1. BaCa3Ru4O12 (space group Pm): MS-PBEl density of states within about 0.4 eV of the Fermi level 0.339 states/eV per atom, spin polarisation near the Fermi level -67.22 %, largest spin moment on one atom 1.410 μB
2. AlCu₅ (space group P3m1), Zn_Al (site 1 of 2), dopant: Zn, 16.7%: r²SCAN density of states within about 0.4 eV of the Fermi level 0.294 states/eV per atom
3. Al₄AgNiCo₂ (space group C2/m), Zn_Co, site fraction 1/8: r²SCAN density of states within about 0.4 eV of the Fermi level 0.313 states/eV per atom, spin polarisation near the Fermi level -11.87 %, net spin moment of the cell 6.184 μB, largest spin moment on one atom 1.031 μB
4. A15 PdV₃: LDA density of states within about 0.4 eV of the Fermi level 1.369 states/eV per atom
5. Y2V2O7 (space group Fd-3m), Hf substituting for V, 1 in 8: HSE06 density of states within about 0.4 eV of the Fermi level 0.000 states/eV per atom, net spin moment of the cell 7 μB, largest spin moment on one atom 0.886 μB
6. Pd₆TaHf (space group P6₃/mmc), neutral Pd_Ta, 48-atom host supercell: PBEsol density of states within about 0.4 eV of the Fermi level 0.282 states/eV per atom
7. Cu2Sb-type MnAlGe (space group P4/nmm): PBEsol density of states within about 0.4 eV of the Fermi level 0.564 states/eV per atom, spin polarisation near the Fermi level -38.66 %, largest spin moment on one atom 1.809 μB; vs expt.: ordered moment 1.7 μB (Cu2Sb type, for Mn, M(I) site)
8. Sc4Ir2In (space group R-3m): LDA density of states within about 0.4 eV of the Fermi level 0.627 states/eV per atom